First-principles data

According to HSE06, rhombohedral SnSiO3 (R-3) has a calculated direct band gap of 3.90 eV, a calculated E_g (with SOC) of 2.34 eV and a calculated spin-orbit-corrected direct band-gap energy of 3.89 eV. According to r2SCAN+rVV10, monoclinic potassium beryllium zirconium chloride K3BeZr6Cl15 (C2/c) has a potassium 3p occupation number per atom of 6.0, a K 3p-band center vs. VBM (occupied states) of -14.97 eV, a zirconium 4d occupation number per atom of 2.7, a Zr 4d-band center vs. VBM (occupied states) of -2.62 eV, a chlorine 3p occupation number per atom of 5.5 and a Cl 3p-band center vs. VBM (occupied states) of -4.89 eV. At the r²SCAN level, monoclinic ordered BaPd3Sn0.5Si0.5 (C2/m) shows an avg. Bader vol. (Ba) of 26.8 Å^3, an avg. Bader vol. (Pd) of 22.5 Å^3, an avg. Bader vol. (Sn) of 23.5 Å^3 and an avg. Bader vol. (Si) of 13.5 Å^3. According to r²SCAN, hexagonal zirconium aluminum antimonide Zr10Al3Sb3 (P-62m) (remark: metallic, and in good metals electrons carry most of the heat) has a Pugh ratio (K/G) of 1.77, a v_l of 5.52 km/s, a transverse sound velocity of 3.13 km/s, a mean sound speed of 3.48 km/s, a Debye temperature (Θ_D) of 372 K and a glass limit of κ_lat of 0.84 W/m·K. According to HSE06, Cu3Co(PO4)4 (Pm) has a size of the largest magnetic moment inside any cobalt atomic sphere of 3.08 μ_B and a size of the largest magnetic moment inside any oxygen atomic sphere of 0.12 μ_B. According to r²SCAN, monoclinic strontium uranium zirconium nitride Sr3UZr2N6 (C2/m) has a minimum uranium–nitrogen bond distance d_min of 2.29 angstrom, a minimum zirconium–nitrogen bond distance d_min of 2.30 angstrom and a minimum strontium–nitrogen bond distance d_min of 2.66 angstrom. According to r²SCAN, Ag5Zn2Al5 (C2/m) has an ε″ (interband, 0.5 eV) of 149, an ε″ (interband, 0.75 eV) of 108, an ε″ (interband, 1 eV) of 69, an ε″ (interband, 1.25 eV) of 55, an ε″ (interband, 1.5 eV) of 40 and an ε″ (interband, 2 eV) of 25. According to r2SCAN+U+rVV10 shifted to the HSE06 gap, Al2VCl8 (C2/c) has a refractive index in the long-wavelength limit of 1.70, an ε_∞ of 2.88, an index of refraction n for 589 nm light of 1.72, an optical birefringence (λ → ∞) of 0.027, a birefringence at a wavelength of 589 nm of 0.030 and an Abbe number of 49.